Computed values

Task: estimate the r2SCAN+U result for NiMnCl4 (P21212).
Answer: E_f -1.29 eV atom⁻¹